Compound, Symmetry, Theory, Result
SrSbSe2F, P4/nmm, HSE06 hybrid DFT, computed least direct gap 0.16 eV; computed band gap with spin-orbit coupling 0.00 eV
CdMg5S6, C2/m, HSE06 hybrid DFT, computed least direct gap 3.09 eV
BiCsO2, C2/c, HSE06 hybrid DFT, computed least direct gap 3.43 eV; computed band gap with spin-orbit coupling 3.35 eV; density 6.13 g/cm³; energy above competing phases -21 meV/atom
Pd2AgSe3, P-3m1, HSE06 hybrid DFT, computed least direct gap 0.30 eV; computed band gap with spin-orbit coupling 0.16 eV